Computed values

MgZr2In (I4/mmm), neutral interstitial H atom, 32-atom cell, from the pure elements
functional: r²SCAN
ΔEf: -0.66 eV

RbK2NbO4 (I-42m), (1 0 0) facet, 8.9 Å film
functional: r²SCAN
EA: 2.28 eV

Cu3SbS4 (Pmn21), Fe substituting for Cu (site 1 of 2), 1 in 12
functional: r²SCAN
unit-cell parameter a: 7.555 angstrom
b: 6.530 angstrom
unit-cell parameter c: 6.331 angstrom
average of the 4 shortest interatomic distances from the doping site: 2.279 angstrom
per-atom volume change ΔV/V0: 0.876 %

ordered Ta0.5Nb0.5As (Imm2), neutral Nb vacancy, under -2.4% of biaxial strain in the (001) plane ({001} on the underlying tetragonal axes), 36-atom cell, from the pure elements
functional: MACE-MPA-0 (machine-learned potential)
ΔEf: 1.55 eV

NbPtS4 (P2/m)
functional: GFN1-xTB (tight binding)
mean atomic volume: 16.3 A^3/atom

MgZr2Ir3 (P4/mmm), Ru incorporated on the Ir sublattice (next to 6 Ir, 4 Mg and 4 Zr), 1 in 12
functional: TM
electronic density of states near the Fermi level (within about 0.4 eV): 0.492 states/eV per atom

W5Mo (C2/m), (1 1 0) facet, 12.0 Å film
functional: optB88-vdW
electronic density of states near the Fermi level (within about 0.2 eV): 0.741 states/eV per atom

ZrNi2Si6 (Immm)
functional: r²SCAN
optical reflectance for 589 nm light: 52.52 %
optical constant n at 589 nm: 3.594
optical constant k at λ = 589 nm: 3.028
optical constant n at 193 nm: 1.599
optical constant k at λ = 193 nm: 2.746

Zr2TiN (P6_3/mmc), (11-20) facet, 7.9 Å film
functional: r2SCAN+D3(BJ)
WF: 3.06 eV

La4Sc, slab model of the (110) surface, about 8 Å thick ({100} on the underlying cubic axes), with Y for the outermost La
functional: GGA-PBEsol
electronic density of states near the Fermi level (within about 0.2 eV): 2.336 states/eV per atom

MoNi3 (P6_3/mmc), (10-10) facet, 13.0 Å film
functional: DFT-LDA
computed bandgap energy: 0.00 eV

Mg5AgIn4 (P4/mmm), neutral Mg-on-Ag antisite defect, 40-atom cell
functional: DFT-LDA
remark: doubtful
electronic density of states near the Fermi level (within about 0.4 eV): 0.345 states/eV per atom

Au3InSb2 (I4/mmm), (1 0 0) facet, 7.9 Å film
functional: HSE
WF: 4.66 eV

ordered Mg0.5Hg0.5S (Pmc2_1), neutral S vacancy (site 2 of 2), 32-atom cell
functional: HSE
computed maximum gap around the Fermi energy: 2.584 eV
computed HOMO-LUMO energy gap ΔEHL: 2.584 eV

Fe2Co3 (I4/mmm), neutral Fe vacancy, 25-atom cell
functional: GGA-PBEsol
electronic density of states near the Fermi level (within about 0.4 eV): 0.870 states/eV per atom
spin polarization ratio near the Fermi energy: -57.50 %
net spin magnetisation per cell: 49.35 μ_B
largest atomic spin magnetic moment: 2.709 μ_B

Mg3Cd3STe5 (P3m1), Ga incorporated on the Cd sublattice (next to 3 S and 1 Te), 1 in 12
functional: r2SCAN+D3(BJ)
remark: doubtful: the moment doesn't fit the electron count, so bands are partly filled on this k-mesh
net spin magnetisation per cell: 0.556 μ_B
largest atomic spin magnetic moment: 0.138 μ_B

Mg2Pd3Sn (P-3m1), (11-20) facet, 11.3 Å film
functional: GGA-PBEsol
γ_surf: 1.13 J/m2

Nb5Mo3 (P4/mmm), (110) surface, 11.3 Å film
functional: optPBE-vdW
computed bandgap energy: 0.00 eV

MnFe2PdNi2, slab model of the (110) surface, about 7 Å thick
functional: GGA-PBEsol
WF: 4.58 eV

Zr3Pd2Pt2As4 (Fmm2)
functional: HSE
excess enthalpy over a mechanical mixture of I-42m Zr3Pt4As4 and I-42m Zr3Pd4As4: 0.012 meV per atom

Ag3PSe4 (P-43n), Sn incorporated on the P sublattice, 1 in 4
functional: GGA-PBEsol
ΔE_sub: -0.43 eV

ordered Sn0.125Ge0.875Se (Cm)
functional: rev-vdW-DF2
average electron effective mass: 0.23 mₑ

HInO2 (P2_13), neutral In vacancy, 64-atom cell
functional: r2SCAN+D4
net spin magnetisation per cell: 3 μ_B
largest atomic spin magnetic moment: 0.723 μ_B

RbBeCl3 (C2/m), neutral Cl vacancy (4-fold site), 30-atom cell
functional: HSE12s
computed maximum gap around the Fermi energy: 4.587 eV
computed HOMO-LUMO energy gap ΔEHL: 1.688 eV
net spin magnetisation per cell: 1 μ_B
largest atomic spin magnetic moment: 0.181 μ_B